Computed values

PET-MAD-S 1.6 (machine-learned potential) gives HfWO4 (P4/mmm) a VRH shear modulus G of 145.3 GPa, an E_Hill of 370.6 GPa, a Poisson's ratio (Hill) of 0.275, an isotropic aggregate V_P of 6.394 km s⁻¹, an isotropic aggregate V_S of 3.563 km s⁻¹ and a Debye temperature derived from elastic moduli of 542.8 K. PET-MAD-S 1.6 (machine-learned potential) predicts that CuAl (Pm-3m) (remark: without LO-TO splitting) has a top zone-centre optical mode of 259 1/cm. DFT-r2SCAN predicts that InGaAlP3 (P3m1) (-1% equibiaxial strain in (0001)) has a volume of 21.8 A^3/atom. HSE03 gives ordered Na0.5Li0.5BO2 (C2) (remark: doubtful: it includes the strain energy of another functional's geometry) an energy per atom referenced to the I-4-ordered phase with 100% unlike pairs of -2.217 meV/atom. DFT-r2SCAN predicts that SrZrRu6Si4 (P6/mmm) has a density of states within about 0.4 eV of the Fermi energy of 0.786 states/eV per atom. DFT-PBEsol predicts that ordered In0.5Ga0.25Al0.25As (Cm) has a volume of 25.3 A^3/atom. HSE06@PBE gives ordered Ga0.5Al0.5N (P3m1) (+0.75% uniaxial strain parallel to [0001]) a theoretical minimum vertical band gap of 3.761 eV. GW (G0W0@PBE) gives BeZnSeTe (P3m1) a theoretical minimum vertical band gap of 2.175 eV.